[Boltzmann equation in r2SCAN] Be3SiP2Se2 in P-4m2, No. 115, temperature: 600, grain: 20: orientation-averaged phonon thermal conductivity at 600 K from r²SCAN Boltzmann transport calculations = 29.53 W/(m·K), smallest eigenvalue of the κ_L tensor at 600 K (r2SCAN-BTE) = 18.29 W/(m·K), max/min LTC anisotropy at 600 K (DFT-r2SCAN + BTE) = 1.92, mean relative spectral width of the phonon modes at 600 K from Boltzmann transport theory at the r²SCAN level = 0.67 %, wave-like tunneling fraction of the lattice thermal conductivity at 600 K from the Boltzmann transport equation with r2SCAN = 0.47 %, orientationally averaged lattice thermal conductivity κ_lat for 20 nm grains at 600 K from the Boltzmann transport equation with r2SCAN = 7.86 W/(m·K)
[Boltzmann equation in r2SCAN] RuP4 in P41212, No. 92, temperature: 600, grain: 50: orientation-averaged phonon thermal conductivity at 600 K from r²SCAN Boltzmann transport calculations = 7.45 W/(m·K), smallest eigenvalue of the κ_L tensor at 600 K (r2SCAN-BTE) = 7.25 W/(m·K), max/min LTC anisotropy at 600 K (DFT-r2SCAN + BTE) = 1.04, mean relative spectral width of the phonon modes at 600 K from Boltzmann transport theory at the r²SCAN level = 1.06 %, wave-like tunneling fraction of the lattice thermal conductivity at 600 K from the Boltzmann transport equation with r2SCAN = 4.34 %, orientationally averaged lattice thermal conductivity κ_lat for 50 nm grains at 600 K from the Boltzmann transport equation with r2SCAN = 4.24 W/(m·K)
[Boltzmann equation in r2SCAN] Sr2Ge in Fm-3m, No. 225, temperature: 600: orientation-averaged phonon thermal conductivity at 600 K from r²SCAN Boltzmann transport calculations = 1.77 W/(m·K), smallest eigenvalue of the κ_L tensor at 600 K (r2SCAN-BTE) = 1.77 W/(m·K), max/min LTC anisotropy at 600 K (DFT-r2SCAN + BTE) = 1.00, mean relative spectral width of the phonon modes at 600 K from Boltzmann transport theory at the r²SCAN level = 6.40 %, wave-like tunneling fraction of the lattice thermal conductivity at 600 K from the Boltzmann transport equation with r2SCAN = 8.00 %
[Boltzmann equation in r2SCAN] Ca2Pb in Pnma, No. 62, temperature: 600: orientation-averaged phonon thermal conductivity at 600 K from r²SCAN Boltzmann transport calculations = 0.66 W/(m·K), smallest eigenvalue of the κ_L tensor at 600 K (r2SCAN-BTE) = 0.56 W/(m·K), max/min LTC anisotropy at 600 K (DFT-r2SCAN + BTE) = 1.39, mean relative spectral width of the phonon modes at 600 K from Boltzmann transport theory at the r²SCAN level = 5.90 %, wave-like tunneling fraction of the lattice thermal conductivity at 600 K from the Boltzmann transport equation with r2SCAN = 20.00 %